{"formula": "N diffusion into the Co/Si-terminated CoSi(100) surface", "case": "8 N adatoms per cell (10.3 per nm²), the least tightly bound one going from its lowest-energy adsorbed state to its lowest-energy absorbed state up to 2.15 Å deep, the rest staying on the surface", "xc": "BEEF-vdW on rescaled rev-vdW-DF2 geometries", "remark": "not checked against measurements; metastable, as a structure with another adatom moved lies over 1 eV lower; a whole plane shifted sideways, so it may depend on the slab's size; the saddle leads to a state with a displaced host atom; not the effective barrier, as the route passes a lower minimum that would trap the atom", "energy of the saddle point relative to the starting site, without zero-point energy [eV]": 0.09}